Computed values

r2SCAN gives Sc2Pd2Ga3Ge (space group Cm) an enthalpy of formation of -0.77 eV/atom.
r2SCAN predicts that SrLaRu2O6 (space group Pmn2_1) has a ħω_p of 1.37 eV, a Fermi velocity vF (rms) of 1.67 ×10⁵ m/s, a product of electrical resistivity ρ and carrier mean free path λ of 52.5 ×10⁻¹⁶ Ω m², a smallest principal plasma frequency of 1.23 eV, a largest principal value of ωp of 1.57 eV and a figure of merit ρλ along the optimal transport axis of 43.8 ×10⁻¹⁶ Ω m².